step c-[CH(O)CH$_2$CH$_2$CHCHCH](ad) → chd(ad) + O(ad) on the (0001) facet of Ru, chd: 1,3-cyclohexadiene by r2SCAN+rVV10//rev-vdW-DF2 (remark: not checked against measurements) => reaction energy at infinite separation of the adsorbed species -0.97 eV
AlMe2(OiPr) adsorbed on bare AlN(10-10), coverage 0.59 per nm², reacted: split into AlC4H10O (on Al and N) and CH3 (on Al), 1 Al-C bond opened by rev-vdW-DF2//r2SCAN+rVV10 (remark: not checked against measurements; counts from the monomer, though the vapour can be largely dimers; other products may be lower) => reaction energy for chemisorption from the gas, with reaction at the surface (negative = exothermic) -4.18 eV